Ag2V2C in No. 166 was studied in PET-OMat-S (machine-learned potential), where its elastic constant C44 equals 38.71 GPa, its Poisson's ratio (Hill average) equals 0.309, its longitudinal speed of sound in a polycrystal equals 4.870 km/s, its transverse speed of sound in a polycrystal equals 2.558 km/s and its elastic Debye temperature equals 354.8 K. Within HSE06 hybrid DFT, fluorite-type iron disilicide (biaxially strained by -1% in the (111) plane) (remark: without LO-TO splitting) is found to have a highest zone-center phonon of 339 cm⁻¹.